Computed values

| compound | system | functional | remark | κ_lat at 300 K with the defects modeled as pure mass disorder [W m⁻¹ K⁻¹] | lattice thermal conductivity at 300 K with defect scattering from force-constant changes only [W m⁻¹ K⁻¹] |
|---|---|---|---|---|---|
| 3C-carborundum | hafnium incorporated on the carbon sublattice, neutral, Hf relaxed off the site, like an interstitial beside a vacancy, 1e20 defects/cm³ | HSE06 (partly with r²SCAN force constants) + T-matrix and Boltzmann transport | the same calculation in r2SCAN missed its lab check; may not be converged in the phonon mesh; from a small supercell, whose images affect the defect strongly | 173 | 213 |